Calculated properties

1. manganese hexafluorotitanate in P-1, -2% isotropic strain within the (010) plane: DFT-HSE06 (remark: doubtful) hole mass (harmonic mean over directions) 1.882 m_e
2. open-framework Si (Si24) in Cmcm, +1.6% uniaxial strain along [001], other dimensions held: GLLB-SC hole mass (harmonic mean over directions) 0.315 m_e [experiment: unstrained Si (diamond, Fd-3m): hole mass 0.5 m_e (298 K)]
3. F5Rb in I41/amd, fixed KF5 cell: r2SCAN+D3(BJ) hole mass (harmonic mean over directions) 0.443 m_e
4. SeSn2Te in Pmn21: TASK hole mass (harmonic mean over directions) 0.202 m_e
5. ScIn3AlN5 in Imm2: DFT (LDA) hole mass (harmonic mean over directions) 0.699 m_e
6. spinel Y2CdS4 in Fd-3m: revTPSS hole mass (harmonic mean over directions) 0.522 m_e
7. CO2 in Pbcn, at 1.5 GPa: HSE06+D3 (remark: doubtful) hole mass (harmonic mean over directions) 2.697 m_e
8. CdPbS2 in I-42d: DFT-r2SCAN (remark: doubtful) hole mass (harmonic mean over directions) 1.378 m_e